First-principles data

ordered Sc₀.₁₂₅In₀.₇₅Ga₀.₁₂₅N (#156) by HSE06 => calculated energy band gap 1.21 eV
RbNdS₂ (#166), strained +1.5% in shear between [0001] and [112̄0] by TM => calculated energy band gap 0.00 eV
Nb₃Ru₃Ga₂ (#160), using the V₃Ru₃Ga₂ cell parameters by HSE06 => calculated energy band gap 0.00 eV
VPtGa (#63), -4.5% [010] uniaxial strain by HSE12s => calculated energy band gap 0.00 eV
HfSnSe₄ (#164), (0001) in-plane biaxial strain of +1% by r2SCAN+D3(BJ) => calculated energy band gap 0.74 eV
ZrS3 (P21/m), +2.25% shear strain between [001] and [010] by GFN1-xTB (tight binding) (remark: doubtful: it relaxed to a cell whose proportions differ from the given one's by over 8%) => calculated energy band gap 1.04 eV; vs observed: unstrained ZrS3 (ZrSe3 type, P21/m): optical gap = 2.2 eV (optical absorption)
C₄H₂N₂O₄ (#14), pressure: 4.5 GPa by HSE06+D3(BJ) => calculated energy band gap 3.60 eV
LiCN (#62), strained +1.2% in shear between [001] and [010] by HSE06 => calculated energy band gap 7.40 eV
orthorhombic Ti₃Sn, strained +3.38% in shear between [100] and [010] by HSE06 => calculated energy band gap 0.00 eV
Ti₃Nb₂VGeSi₂ (#38) by mTASK => calculated energy band gap 0.00 eV
Sn₂PbCdTe₄ (#65) by LDA => calculated energy band gap 0.00 eV
CsInI₃ (#167), using the CsInBr₃ cell parameters by HSE06 => calculated energy band gap 0.00 eV
La₃Au₃Bi₄ (#220), pressure: 1 GPa by PBEsol => calculated energy band gap 0.46 eV
GeBiSbTe₄, free-standing 2D crystal by HSE06@PBE => calculated energy band gap 1.19 eV
MgAg₂SnSe₄ (#121) by PBEsol+D3(BJ) => calculated energy band gap 0.00 eV
B20 CrGe (P213), at 9 GPa by TASK => calculated energy band gap 0.00 eV
D03 Mn₃Si, +1% (001) biaxial strain, out-of-plane dimension fixed by MVS => calculated energy band gap 0.00 eV; vs observed: unstrained Mn3Si (Fm-3m): band gap = 0 eV (metallic, no gap)
YAg₂Sb (#194), using the YPd₂Sb cell parameters by PBEsol => calculated energy band gap 0.00 eV
LuTiNO₂ (#74) by HSE06 => calculated energy band gap 1.37 eV
MnFe₃Al₂ (#65), pressure: 8 GPa by LDA => calculated energy band gap 0.00 eV
N₂Se₃O (#9) by HSE06+D3(BJ) => calculated energy band gap 2.32 eV
wurtzite CdO, initially wurtzite by HSE06 => calculated energy band gap 1.11 eV; vs observed: CdO (Fm-3m): optical gap = 2.1 eV (mostly optical values, may exceed electronic gap)
ordered MgNi₅As₁.₅P₀.₅ (#5), (010) in-plane biaxial strain of +3% by SCAN+rVV10 => calculated energy band gap 0.00 eV
Rb₂NbBr₂I₄ (#12), +0.5% [100] uniaxial strain by vdW-DF-cx => calculated energy band gap 0.00 eV
Cu₃AgAl₃ (#1), 50% unlike-species pairs, P1 ordering by HSE06 => calculated energy band gap 0.00 eV
PbCdS2 (P3m1), at 0.5 GPa by HSE06@PBE => calculated energy band gap 1.79 eV
TlCdSbBr₆ (#149) by DD-r2SCANH => calculated energy band gap 3.80 eV
Nb₂Co₃Al (#123) by LDA => calculated energy band gap 0.00 eV
ordered Mg₀.₂₅Cd₀.₂₅Zn₀.₅Te₀.₂₅Se₀.₇₅ (#6) by HSE06 => calculated energy band gap 1.30 eV
B₄NP₂As (#25), pressure: 1 GPa by r2SCAN+D3(BJ) => calculated energy band gap 0.00 eV
CuAuBi₂Te₆ (#8) by optB86b-vdW+U => calculated energy band gap 0.17 eV
ScTaZn₄ (#186) by r²SCAN => calculated energy band gap 0.00 eV